## monoclinic Ta2PdSe6 (No. 12), substitutional As impurity at the Se site (site 3 of 3), 1 in 30
rVV10 results
DOS within ~0.4 eV of E_F: 0.245 states/eV per atom

## tetragonal Ru4Zn2GaGe (No. 123)
AM05 results
DOS within ~0.4 eV of E_F: 1.003 states/eV per atom

## tetragonal Ba10Bi4O3 (No. 139), substitutional In impurity at the Bi site (9-fold site), 1 in 8
r²SCAN results
DOS within ~0.4 eV of E_F: 0.387 states/eV per atom

## orthorhombic NbAsSe (No. 71)
r²SCAN results
DOS within ~0.4 eV of E_F: 0.565 states/eV per atom

## tetragonal SrAcFeO4 (No. 107)
GGA-PBEsol results
DOS within ~0.4 eV of E_F: 0.340 states/eV per atom
spin polarization near E_F: -43.77 %
largest local magnetic moment (spin contribution): 2.863 Bohr magnetons

## tetragonal MgRh2PtB (No. 123)
HSE results
DOS within ~0.4 eV of E_F: 0.465 states/eV per atom

## purple plague (AuAl2) (No. 225)
BEEF-vdW results
DOS within ~0.4 eV of E_F: 0.288 states/eV per atom

## Nb6PtGe (Pm-3)
GGA-PBEsol results
DOS within ~0.4 eV of E_F: 1.190 states/eV per atom

## hexagonal ScMn6GaGe5 (No. 187), neutral Mn on the Ge site (site 3 of 4), 39-atom cell
LDA results
DOS within ~0.4 eV of E_F: 0.873 states/eV per atom
spin polarization near E_F: 22.76 %
cell spin magnetic moment: 33.59 Bohr magnetons
largest local magnetic moment (spin contribution): 3.059 Bohr magnetons

## A15 Nb3Ir, substitutional Rh impurity at the Nb site, 1 in 24
rev-vdW-DF2 results
DOS within ~0.4 eV of E_F: 0.788 states/eV per atom

## monoclinic V5Al (No. 12), substitutional Ti impurity at the vanadium site (site 2 of 3), 1 in 20
GGA-PBEsol results
DOS within ~0.4 eV of E_F: 1.099 states/eV per atom

## orthorhombic BaIrIn4 (No. 51)
mBEEF results
DOS within ~0.4 eV of E_F: 0.360 states/eV per atom

## cubic Ni6In2C (No. 225)
r²SCAN results
DOS within ~0.4 eV of E_F: 0.507 states/eV per atom

## Ag4Sn2Se5 (P-1)
N12 results
DOS within ~0.4 eV of E_F: 0.488 states/eV per atom

## Ag3AuAl2 (Amm2)
WC results
DOS within ~0.4 eV of E_F: 0.236 states/eV per atom

## IrInO4 (P21/c), neutral In-on-Ir antisite, 24-atom cell
MS0 results
DOS within ~0.4 eV of E_F: 0.492 states/eV per atom

## rhombohedral HfZr3WC5 (No. 160), neutral Hf on the Zr site (site 2 of 3), 30-atom cell
GGA-PBEsol results
DOS within ~0.4 eV of E_F: 0.238 states/eV per atom

## Mg4IrRh3 (R-3m)
HSE results
DOS within ~0.4 eV of E_F: 0.371 states/eV per atom

## Ir2Ga (P2/m), Pd substituting for Ir (next to 6 Ga and 7 Ir), 1 in 16
HSE results
DOS within ~0.4 eV of E_F: 0.345 states/eV per atom

## tetragonal YCu2Bi2Te2O4 (No. 139), neutral missing Bi atom, 33-atom cell
rVV10 results
DOS within ~0.4 eV of E_F: 0.431 states/eV per atom

## Y2AgAl8 (P4/mmm), neutral Y vacancy, 33-atom cell
mBEEF results
DOS within ~0.4 eV of E_F: 0.312 states/eV per atom

## orthorhombic Pd11Au4In9 (No. 65), neutral Au self-interstitial, 48-atom cell
r²SCAN results
DOS within ~0.4 eV of E_F: 0.320 states/eV per atom

## hexagonal TaMoSi (No. 189), substitutional As impurity at the Si site (6-fold site), 1 in 9
HISS results
DOS within ~0.4 eV of E_F: 0.200 states/eV per atom

## tetragonal TaZnAl2 (No. 123)
BEEF-vdW results
DOS within ~0.4 eV of E_F: 0.457 states/eV per atom

## rhombohedral YZr3Al8 (No. 160), substitutional Nb impurity at the Zr site (next to 12 Al and 4 Zr), 1 in 12
HSE results
DOS within ~0.4 eV of E_F: 0.303 states/eV per atom

## monoclinic FeIr4 (No. 12), substitutional Zn impurity at the Fe site, 1 in 6
r²SCAN results
DOS within ~0.4 eV of E_F: 0.759 states/eV per atom
spin polarization near E_F: 1.12 %
cell spin magnetic moment: 3.42 Bohr magnetons
largest local magnetic moment (spin contribution): 3.230 Bohr magnetons

## monoclinic Sr2Ga3 (No. 15)
HSE12s results
DOS within ~0.4 eV of E_F: 0.487 states/eV per atom

## rhombohedral Be6NiZn (No. 166), substitutional Fe impurity at the Be site (next to 10 Be, 1 Ni and 3 Zn), 1 in 24
r²SCAN results
DOS within ~0.4 eV of E_F: 0.225 states/eV per atom
spin polarization near E_F: -5.21 %
cell spin magnetic moment: 2.665 Bohr magnetons
largest local magnetic moment (spin contribution): 2.207 Bohr magnetons

## rhombohedral Sb (R-3m), Zr substituting for Sb, 1 in 54
r²SCAN results
DOS within ~0.4 eV of E_F: 0.285 states/eV per atom

## Hf2Zr2WC5 (R3m), Mo substituting for Hf (site 2 of 2), 1 in 6
optB86b-vdW results
remark: doubtful: the cells may differ in a second way, such as a distortion that only some of them made, so their differences needn't come from the stated change
DOS within ~0.4 eV of E_F: 0.265 states/eV per atom

## hexagonal Mn3Sn (P63/mmc), Li substituting for Sn, 1 in 6
HSE results
remark: doubtful: the cell may not be fully relaxed
DOS within ~0.4 eV of E_F: 0.488 states/eV per atom
spin polarization near E_F: -54.28 %
cell spin magnetic moment: 71.94 Bohr magnetons
largest local magnetic moment (spin contribution): 4.106 Bohr magnetons

## 1T-vanadium diselenide, substitutional Si impurity at the Se site, 1 in 18
rVV10 results
DOS within ~0.4 eV of E_F: 0.688 states/eV per atom
spin polarization near E_F: 11.12 %
cell spin magnetic moment: 5.045 Bohr magnetons
largest local magnetic moment (spin contribution): 0.969 Bohr magnetons